Calculated properties

According to r2SCAN, triclinic Ti3MgLa2Ba2O12(111) in #1 has a surface formation energy of 1.1 J/m^2.
According to r2SCAN+rVV10, monoclinic GaCd2AgSe2S2 in #8 has a shear modulus of 15 GPa and an elastic modulus of 42 GPa.
At the r2SCAN+rVV10 level, cubic Au3CsTe3 in #223 shows a crystallographic density Dx of 8.14 g/cm^3, a decomposition energy ΔEd (compound minus competing phases) of 56 meV/atom, a crystal binding energy relative to isolated atoms of 3.12 eV/atom and a density of states at the Fermi level of 0.58 per eV per atom.
According to r2SCAN, tetragonal ZnMg14SrO16 in #139 has a LTC in the direction of easiest heat flow at 300 K from the phonon Boltzmann equation at the r2SCAN level of 9.79 W/m·K.
At the r2SCAN+U level, hexagonal W3Mg2O8 in #186 shows an enthalpy of formation of -2.3 eV/atom.
At the an optimally tuned hybrid (PBE-based) level, trigonal AlMgLiH6 in #150 shows a computed lowest direct band gap minus fundamental band gap from the optimally tuned hybrid of 0.23 eV, a tuned short-range exact-exchange admixture of 44.6 % and a spread of the WF selected for tuning of 1.16 Å².
According to r2SCAN, La6BO6N3 in Cmcm has a bulk modulus B of 136 GPa.
At the ensemble Monte Carlo (on r2SCAN's valleys corrected by HSE06) level, tetragonal magnesium germanium arsenide (MgGeAs2) in #122 shows an average electron velocity over the first 50 nm at 100 kV/cm of 0.84 10⁷ cm/s and an electron vd (100 kV/cm) of 0.36 10⁷ cm/s.
At the r2SCAN level, W5Mo7 in P2/m shows an enthalpy of formation of 0.0 eV/atom.
According to r2SCAN+U, monoclinic TcNiBi2O6 in #15 (remark: without scattering by spins) has a κph,a (300 K, r2SCAN+U BTE) of 2.11 W/m·K, a lattice contribution to the thermal conductivity along b at 300 K (Peierls–Boltzmann equation, r2SCAN with a Hubbard U correction) of 2.41 W/m·K, a phonon thermal conductivity in the c direction at 300 K from the BTE with r2SCAN+U force constants of 2.13 W/m·K, a maximum directional κL at 300 K from the r2SCAN+U phonon Boltzmann transport equation of 2.41 W/m·K and a directionally averaged isotopically pure lattice thermal conductivity κ_lat at 300 K from the Boltzmann transport equation with r²SCAN+U of 2.26 W/m·K.
According to r2SCAN+U, triclinic VPdO3 in #2 has an enthalpy of formation of -1.6 eV/atom.
According to r2SCANh, tetragonal ordered BaHf0.125Ti0.875O3 in #107 has an electronic contribution to the dielectric constant of 5.02, a minimum optical phonon frequency at q = 0 of -181 cm⁻¹ and a highest zone-centre vibrational frequency including the LO shift of 818 cm⁻¹.
At the ensemble Monte Carlo (on r2SCAN's valleys corrected by HSE06) level, tetragonal Zn3Sr2As2O2 in #139 (remark: with imaginary phonons left out) shows an average electron velocity over the first 50 nm at 20 kV/cm of 0.45 10⁷ cm/s and an electron vd (20 kV/cm) of 0.492 10⁷ cm/s.
According to HSE06+D3, Si2Se in Pmmn has an enthalpy of formation of -0.1 eV/atom.
At the anisotropic Eliashberg theory in r2SCAN level, Er2Ni2Cd in P4/mbm shows a superconducting transition temperature from anisotropic Eliashberg theory with the r2SCAN functional of 1.1 K.
According to r2SCAN, Sc5Re2C7 in Cmmm has an avg. imaginary dielectric constant from band-to-band transitions (800–2500 nm) of 17.5, an average 700–1350 nm optical absorption per particle volume for a small spherical nanoparticle in water of 5.8 μm² per μm³ and an average 400–700 nm optical absorption per particle volume for a small spherical nanoparticle in water of 11.7 μm² per μm³.
At the r2SCAN level, orthorhombic Y3GeO7 in #20 (remark: the magnetic order is undecided) shows a maximum local magnetic moment of 0.42 μ_B, a saturation magnetisation μ_0M_s of 0.08 T and a magnetic energy difference ΔE = E_other − EFM (lowest-energy other order) of 0.0 meV per magnetic atom.
According to r2SCAN's bands fitted to HSE06's (with spin-orbit coupling), orthorhombic Bi2SeS2 in #62 (temperature: 600, bands: hse06, carriers: electrons, doping: 19) has a band gap used in the calculation (HSE06 with spin-orbit coupling) of 1.16 eV.
At the DD-r2SCANH with spin-orbit coupling level, HAsO2 in Pna21 shows a computed electronic band gap of 6.4 eV.
At the r2SCAN level, rhombohedral PtSr4O6 in #167 shows a crystallographic density Dx of 6.52 g/cm^3, a decomposition energy ΔEd (compound minus competing phases) of -83 meV/atom and a crystal binding energy relative to isolated atoms of 5.19 eV/atom.
At the r2SCAN level, hexagonal Mn2Nb(10-10) in #194 shows a vacuum work function of 4.0 eV.
According to r2SCAN, tetragonal Sn2Co2Th in #129 has an average volume per atom of 20 A^3/atom.
At the r2SCAN, from the Fermi surface level, cubic GaHfCu2 in #225 shows a directionally averaged Drude plasma energy of 5.97 eV.
According to HSE06, orthorhombic ordered In0.5Al0.5O in #33 has a computed electronic band gap of 2.0 eV.
According to PBEsol, for the best-conducting or the mean polarisation, orthorhombic WNbB in #63 (wavelength: 555, thickness: 200) (remark: above a zero of ε1 at 1.12 eV that is too damped to count) has a lowest plasmon energy for the most conductive or the average polarisation of 23.35 eV.
According to r2SCAN, orthorhombic Al5As3Se3 in #25 has a r2SCAN-calculated ε_inf of 6.65.
At the QSGW with the vertex level, trigonal Ti4Li2O9 in #165 shows a fundamental gap from vertex-corrected quasiparticle self-consistent GW of 5.62 eV and a minimum direct band gap from QSGW with vertex corrections of 5.74 eV.
According to r2SCAN, hexagonal Y5Ge3C in #193 has a net spin moment of 0.0 μB/atom.
According to full matrix elements in PBEsol, on HSE06's bands, hexagonal ZnCsP in #194 has a μe from full e–ph matrix elements of 130 cm²/Vs.
According to G0W0@HSE06 with spin-orbit coupling, TiP-type ZrAs in P63/mmc (start: HSE06) has a G0W0 class margin of 0.03 eV and an E_inv (G0W0, negative for inverted bands) of -2.16 eV.
According to r2SCAN, tetragonal Ir2USi2 in #139 has a net spin moment of 0.0 μB/atom.
At the r2SCAN level, tetragonal yttrium oxytelluride (Y2O2Te) in #139 shows an average volume per atom of 19 A^3/atom.